First-principles data

Fe2PtNi (110) (Pmmm, orthorhombic), 6.4 Å thin film by PBEsol => work function 5.12 eV
Na3Cl2I (P-3m1, trigonal), neutral Cl vacancy (VCl), 24-atom simulation cell, with respect to the elemental phases by PBE => energy of formation 4.38 eV